DFT results

* TaSnSe2 (tantalum tin selenide) (P-6m2): r2SCAN V/N 24 Å^3/atom
* Hf-Ru-Cu compound Hf3RuCu2 (P4/mmm), neutral Ru antisite on the Cu site, relative to the pure elements, supercell of 24 atoms: PBEsol defect formation energy -1.4 eV
* Ta-Mo compound Ta4Mo5 (I4/mmm), (110)-oriented surface, 6.8 Å thick film: r2SCAN computed energy gap 0.0 eV
* Hf-Ti-Al compound Hf2TiAl3 (P63/mmc), (10-10)-oriented surface, 9.2 Å thick film: HSE06 workfunction 4.0 eV
* MnPdCu4 (F-43m), Re substituting for Mn, 1 in 4: PBEsol+DMFT long-time d-shell moment in the paramagnet (maximum over sites) 3.872 μB, maximum equal-time d-shell moment 3.958 μB
* NiCoIr2Al3Sc (Cm): PBEsol+DMFT long-time d-shell moment in the paramagnet (maximum over sites) 0.292 μB, maximum equal-time d-shell moment 1.405 μB, mass enhancement factor 1.292
* MgY2Ag, (110) film, about 10 Å thick, with Cu for the outermost Ag: PBEsol workfunction 3.6 eV
* Sc-Zr-Pd compound Sc3ZrPd12 (P4/mmm), neutral Zr antisite on the Pd site (site 2 of 5), periodic cell with 32 atoms: PBEsol mean density of states in a window of roughly ±0.4 eV centred on E_F 0.509 states/eV per atom
* Lu2CCl2 (R-3m), nanosheet, 2 ML: LDA computed energy gap 0.8 eV
* BaSrGe2 (barium strontium germanide) (Pmc21), Ba-site La, site fraction 1/8: PBEsol substitution energy E_sub -0.3 eV
* Y-Sc-Zn compound Y2ScZn (P4mm), Y-site Lu (next to 1 Sc, 8 Y and 4 Zn), site fraction 1/16: r2SCAN substitution energy E_sub 0.0 eV
* In2Ga2Al3N7 (indium gallium aluminum nitride) (R3m): r2SCAN lattice constant a 3.233 Å, c lattice constant 56.15 Å